Calculated properties

Task: estimate the LAK result for Hf3Fe2Ni [P4/mmm].
Answer: density of states within about 0.2 eV of the Fermi level 0.770 states/eV per atom

Q: What does DFT (LDA) give for Cu3Au-type Ni3In?
A: The density of states within about 0.2 eV of the Fermi level is 1.189 states/eV per atom, the mean Fermi velocity is 2.192 10⁵ m/s, the spin polarisation near the Fermi level is -26.05 % and the largest spin moment on one atom is 0.173 μB.

Task: estimate the DFT-PBEsol result for the Y-Ti-Cu compound YTiCu [P4/nmm, tetragonal] (at the lattice parameters of YScCu).
Answer: density of states within about 0.2 eV of the Fermi level 1.022 states/eV per atom, spin polarisation near the Fermi level 8.47 % and largest spin moment on one atom 0.191 μB

Q: What does v2-sregTM give for delafossite PdCoO2 (+3.6% [11-20]/[1-100] shear strain)?
A: The density of states within about 0.2 eV of the Fermi level is 0.143 states/eV per atom.

Task: estimate the SCAN result for Ga2AlPSb2 [P3m1, trigonal] ((10-10) biaxial strain, ε∥ = +2%, ε⊥ = 0).
Answer: density of states within about 0.2 eV of the Fermi level 0.038 states/eV per atom

Q: What does LAK give for LaAg3Si2 [Cmmm] (on the lattice of LaAg3Al2)?
A: The density of states within about 0.2 eV of the Fermi level is 0.368 states/eV per atom.

Q: What does DFT-PBEsol give for the W-Mo compound WMo2 [Fd-3m, cubic]?
A: The density of states within about 0.2 eV of the Fermi level is 1.262 states/eV per atom.

Task: estimate the DFT (LDA) result for the Nb-In-Sn compound NbInSn [Cmcm, orthorhombic].
Answer: density of states within about 0.2 eV of the Fermi level 0.401 states/eV per atom

Q: What does DFT (LDA) give for LaCuAl2Ga [I4mm]?
A: The density of states within about 0.2 eV of the Fermi level is 0.267 states/eV per atom.

Q: What does HSE12s+SOC give for the zirconium palladium aluminum silicide Zr3PdAl3Si2 [P-62m, hexagonal]?
A: The density of states within about 0.2 eV of the Fermi level is 0.529 states/eV per atom.

Q: What does DFT-PBEsol give for the Ta-W-Mo compound TaW2Mo5 [I4/mmm, tetragonal]?
A: The density of states within about 0.2 eV of the Fermi level is 0.490 states/eV per atom, the shear modulus (Hill average) is 127.1 GPa, the Young's modulus (Hill average) is 331.4 GPa, the elastic constant C11 is 448.0 GPa, the elastic constant C12 is 223.9 GPa and the elastic constant C13 is 175.3 GPa.

Q: What does DFT (LDA) give for ZrW2SSe5 [P3m1, trigonal]?
A: The density of states within about 0.2 eV of the Fermi level is 0.349 states/eV per atom.